Task: estimate the r²SCAN result for the (100) CaNiSn2 surface (Cmcm) (outermost layer CaNiSn2, subsurface CaNiSn2).
Answer: Ca surface-atom displacement along the outward normal, referenced to the slab center -0.03 Å, Ni surface-atom displacement along the outward normal, referenced to the slab center -0.22 Å and Sn surface-atom displacement along the outward normal, referenced to the slab center 0.18 Å

Task: estimate the HSE06 result for a vacant oxygen site in Ruddlesden-Popper Sr2HfO4 (site 4e at 0 0 0.16) (remark: further charges may be stable; The perfect crystal gains by a distortion that a defect or a carrier set off in another calculation, so it is probably unstable at 0 K, and these numbers are for the undistorted form).
Answer: (+2/+1) CTL above the VBM 3.32 eV, (+2/+1) CTL below the CBM 1.94 eV, (+1/0) CTL above the VBM 4.00 eV and (+1/0) CTL below the CBM 1.26 eV

Task: estimate the r2SCAN+U result for spinel MnRh2O4.
Answer: calculated Eg (direct) 1.31 eV

Task: estimate the r²SCAN result for Ag2CrO2(PO4) (C2/m).
Answer: E_f -1.6 eV/atom

Task: estimate the r2SCAN+rVV10 result for the (100) surface of LaYSe3 (Pnma) (ending in Se over Se and La).
Answer: surface energy γ 0.6 J m⁻²

Task: estimate the r²SCAN result for the (101) Ba2AgTeO6 surface (I4/m) (outermost layer O, subsurface Ba, O and O, from the bulk band edges).
Answer: ionization potential 5.5 eV

Q: What does r²SCAN give for the (100) AuBe5-type ZrNi5 surface (outermost layer half a layer of Ni, subsurface 2 Ni)?
A: The scalar surface stress ½ Tr f (positive if tensile) is 1.4 N/m.

Q: What does r2SCAN+rVV10 give for the (Al_In + In_Al) defect complex in chalcopyrite InAlAs2 (charge: 0)?
A: The formation energy of a close antisite pair is 0.16 eV.

Task: estimate the r2SCAN+rVV10 result for the (0001) Ti3VTe8 surface (R-3m) (outermost layer 4 Te, subsurface Ti3V).
Answer: surface energy γ 0.2 J m⁻²

Task: estimate the r²SCAN result for the (110) GaTi8N4 surface (I4/m) (outermost layer half a layer of Ga, subsurface Ti).
Answer: workfunction 3.7 eV

Q: What does r²SCAN give for the (001) La2Pt3CuSi4 surface (P-4m2) (outermost layer La, subsurface Si and, on the other side, outermost layer Pt, subsurface 2 Si)?
A: The averaged surface energy E_surf is 1.70 J m⁻² and the mean tensile surface stress averaged over in-plane directions is 1.2 N/m.

Task: estimate the r2SCAN with HSE06 band edges result for O vacancy in BaCu2O2 (I41/amd) (remark: further charges may be stable).
Answer: zero-phonon line for electron capture in charge state +1 1.69 eV, dFC (electron capture, initial charge state +1) 0.42 eV, ⟨ħω⟩ (e⁻ capture, initial q = +1) 27 meV, lower bound on the electron–phonon coupling strength (Huang–Rhys S) for electron capture at defect charge +1 15.5, classical barrier for nonradiative electron capture in the +1 charge state 0.97 eV and Eem (radiative e⁻ capture, initial charge +1) 1.27 eV